## LuPd(100) (Pm3̄m) deposited on Y₂MoO₆(110) (C2/c)
r2SCAN+rVV10 with HSE06 band edges results
remark: this method failed a lab check: a barrier's change between two metals on one substrate
electron barrier height: 0.236 eV
hole barrier height: 3.09 eV

## NbP(101) (I4₁md)/BeO(112̄0) (P6₃mc) stack
r2SCAN+rVV10 results
shortest film–substrate distance: 2.33 angstrom
dipole-induced potential shift at the interface: 0.543 eV

## P63/mmc Ti3AlC2(0001) on R-3m Bi2Se3(0001)
r2SCAN+rVV10 results
shortest film–substrate distance: 2.51 angstrom
dipole-induced potential shift at the interface: -0.347 eV

## Pm-3m LuMg(110) on Pnma NaMgF3(010)
r2SCAN+rVV10 with HSE06 band edges results
remark: this method failed a lab check: a barrier's change between two metals on one substrate
electron barrier height: 2.04 eV
hole barrier height: 7.57 eV

## Im-3m Nb(100) on Cmcm Gd3NbO7(010)
r2SCAN+rVV10 results
remark: this method failed a lab check: work of separation
work of separation per unit area: 1.27 J/m2

## AgAlSe₂(110) (I4̄2d) on SnSe(010) (Cmcm), coincidence cell 2
r2SCAN+rVV10 with HSE06 band edges results
valence band step from SnSe to AgAlSe₂: -1.07 eV
conduction band step from SnSe to AgAlSe₂: 0.752 eV

## PrOCl(001) (P4/nmm) on Cu₂ZnSnSe₄(001) (I4̄), coincidence cell 2
r2SCAN+rVV10 with HSE06 band edges results
remark: 4f levels left out
valence band step from Cu₂ZnSnSe₄ to PrOCl: -2.31 eV
conduction band step from Cu₂ZnSnSe₄ to PrOCl: 2.82 eV

## InSe(0001) (P6₃/mmc)/Rb₂PtS₂(011) (Immm) stack
r2SCAN+rVV10 results
work of separation per unit area: 0.299 J/m2
shortest film–substrate distance: 3.39 angstrom
dipole-induced potential shift at the interface: 1.77 eV

## Ba₄As₂O(101) (I4/mmm)/Ba₃P₄(010) (Fdd2) stack
r2SCAN+rVV10 results
work of separation per unit area: 0.788 J/m2
shortest film–substrate distance: 2.39 angstrom
dipole-induced potential shift at the interface: -0.709 eV

## HfO₂(011) (Pbca)/BiNbO₄(010) (Pnna) stack
r2SCAN+rVV10 results
work of separation per unit area: 1.42 J/m2
shortest film–substrate distance: 2.05 angstrom
dipole-induced potential shift at the interface: 1.16 eV

## Si₀.₀₆₂₅Ge₀.₉₃₇₅/Si₀.₆₈₇₅Ge₀.₃₁₂₅ heterostructure grown on Si(001)
HSE06 + spin-orbit coupling results
conduction band step from Si₀.₀₆₂₅Ge₀.₉₃₇₅ to Si₀.₆₈₇₅Ge₀.₃₁₂₅: -0.257 eV
valence band step from Si₀.₆₈₇₅Ge₀.₃₁₂₅ to Si₀.₀₆₂₅Ge₀.₉₃₇₅: 0.655 eV
calculated band gap of Si₀.₀₆₂₅Ge₀.₉₃₇₅: 0.498 eV
calculated band gap of Si₀.₆₈₇₅Ge₀.₃₁₂₅: 0.896 eV

## monolayer GeI₂ stacked on monolayer CdI₂
r2SCAN+rVV10 results
binding energy Eb: 9.55 meV/Å²
van der Waals gap: 3.84 angstrom
interface dipole (ID): 0.00517 eV

## SrRuO₃(101) (Pnma) deposited on BN(100) (F4̄3m)
r2SCAN+rVV10 with HSE06 band edges results
remark: this method failed a lab check: a barrier's change between two metals on one substrate
electron barrier height: 4.43 eV
hole barrier height: 1.37 eV

## In₂Si₂O₇(110) (C2/m) on YOF(0001) (R3̄m)
r2SCAN+rVV10 with HSE06 band edges results
valence band step from YOF to In₂Si₂O₇: -0.929 eV
conduction band step from YOF to In₂Si₂O₇: -2.81 eV

## monolayer Sb₂Te₃ stacked on monolayer In2Se3-tet
r2SCAN+rVV10 with HSE06 band edges results
remark: this method failed a lab check: barrier for holes
valence band step from Sb₂Te₃ to In₂Se₃-tet: -0.187 eV

## MoSi₂(110) (I4/mmm)/SrZnF₄(112) (I4₁/a) stack, coincidence cell 3
r2SCAN+rVV10 results
shortest film–substrate distance: 1.81 angstrom
dipole-induced potential shift at the interface: -0.239 eV

## Pnma SrGd2O4(100) on P63/mmc WSe2(0001)
r2SCAN+rVV10 with HSE06 band edges results
remark: 4f levels left out
valence band step from WSe₂ to SrGd₂O₄: -0.0582 eV
conduction band step from WSe₂ to SrGd₂O₄: 3.61 eV

## NdRhO₃(100) (Pnma)/MgF₂(100) (P4₂/mnm) stack
r2SCAN+rVV10 results
work of separation per unit area: 1.58 J/m2
shortest film–substrate distance: 1.98 angstrom
dipole-induced potential shift at the interface: -1.30 eV

## Fm-3m Li2S(110) on Pnma CaSnO3(001)
r2SCAN+rVV10 with HSE06 band edges results
valence band step from CaSnO₃ to Li₂S: 0.940 eV
conduction band step from CaSnO₃ to Li₂S: 1.06 eV

## Cs₂GeO₂Se (P2₁/m)
r2SCAN+rVV10 results
K0: 16 GPa

## CaHg₃ (P6₃/mmc)
r²SCAN results
energy liberated by reaction with solid Al: 0.00 eV per Al atom
first-step mass gain due to Al uptake: 0.0 %

## P42/mnm MoO2(100) on P2/c MgWO4(010)
r2SCAN+rVV10 results
shortest film–substrate distance: 1.91 angstrom
dipole-induced potential shift at the interface: 1.42 eV

## K₃AuO(110) (Pm3̄m) on SrF₂(110) (Fm3̄m)
r2SCAN+rVV10 with HSE06 band edges results
valence band step from SrF₂ to K₃AuO: 4.36 eV
conduction band step from SrF₂ to K₃AuO: -3.31 eV

## TiAl(101) (P4/mmm)/Mg₂SiO₄(100) (Pnma) stack
r2SCAN+rVV10 results
remark: this method failed a lab check: work of separation
work of separation per unit area: 1.09 J/m2